First-principles data

## rhombohedral ordered Sn0.0625Ge0.5625Si0.375 (R3m), neutral Sn on the Si site (site 5 of 6), cell size N_atoms = 48
hybrid DFT (HSE06) results
calculated largest gap near E_F: 0.803 eV
calculated energy gap between occupied and unoccupied states: 0.803 eV